Computed values

At the PBEsol level, Ba$_5$SnS$_6$ in C2/m shows an E$_{form}$ of -1.86 eV per atom.